Calculated properties

When hexagonal Ga₃ZnMg₃Ge₂ [P6̄2m] is calculated with DFT (r2SCAN), the magnesium electric field gradient (V_zz) is 0.16 ×10²¹ V/m², the asymmetry parameter η of the Mg EFG tensor is 0.56, the Mg NQCC (absolute value) is 0.763 MHz, the highest NQR transition frequency for Mg is 0.217 MHz, the zinc electric field gradient (V_zz) is -0.64 ×10²¹ V/m² and the asymmetry parameter η of the Zn EFG tensor is 0.00.